r2SCAN gives the (11-20) wurtzite ZnSe surface (P63mc) (8.0 Å film) an electron affinity χ of 3.4 eV. Experiment gives ZnSe (F-43m) an electron affinity of 4.09 eV (approximate value).
PBEsol gives the (010) surface of Hg2Zn3S4Se (Imm2) (7.9 Å film) an ionisation energy of 5.3 eV.
RPBE gives HfZrO4 (I41/a) an energy relative to the composition-weighted average of ZrO2 and HfO2 in their P42/nmc forms of 0.033 meV per atom.
PBEsol gives CoCu2Ti (P4mm) a ⟨v_F⟩ of 2.829 10⁵ m/s.
LDA predicts that gallium on the carbon site in CaCN2 (R-3m) (1 in 8) (remark: doubtful) has a net μ_spin per cell of 0.437 μB and a highest spin magnetic moment among all atomic sites of 0.160 μB.
r2SCAN gives the (10-10) surface of Ti3Nb3Bi2 (R32) (4.3 Å film) an electron work function of 3.8 eV.
PBE predicts that the (100) TiGeO4 surface (Pmn21) (8.7 Å film) has an ionisation energy of 6.4 eV.
PBEsol+D3(BJ) predicts that germanium on the indium site (site 2 of 2) in In2Ga3AlN6 (Cm) (1 in 6) (remark: doubtful: it includes the strain energy of another functional's geometry) has a substitutional energy of 0.2 eV.